DFT results

At the HSE06 level, Gd on Ga's site in β-Ga2O3 in C2/m (octahedral Ga site, neutral) shows an on-site IFC of Gd (softest axis) of 14.5 eV/Å², an intermediate principal on-site spring constant k$_{mid}$ of gadolinium of 19.9 eV/Å² and an on-site spring constant k$_{max}$ of gadolinium in the direction of greatest stiffness of 24.3 eV/Å².